First-principles data

compound & symmetry & method & D(E_F) [per eV per atom] \\
\hline
Mg3RuRh2Ga3 & P-62m & r²SCAN & 0.37 \\
ScHfMn4 & F-43m & r²SCAN & 0.63 \\
Mn11Ge8 & Pnma & r²SCAN & 0.45 \\
Y3Ir2Cu2Si4 & Immm & r²SCAN & 0.48 \\
Co4Ni3 & Immm & r²SCAN & 0.75 \\
RhPdZn6 & Fmmm & r²SCAN & 0.31 \\
CaIr2Ga2 & P4/nmm & r²SCAN & 0.32 \\
MnIrZn2 & Fm-3m & r²SCAN & 0.25 \\
La2RuAl3 & R-3m & r²SCAN & 0.67 \\
Ti5Ni3 & I4/mcm & r²SCAN & 1.27 \\
MgRh2Cu & P4/mmm & r²SCAN & 0.71 \\
Au5Zn4 & Immm & r²SCAN & 0.25 \\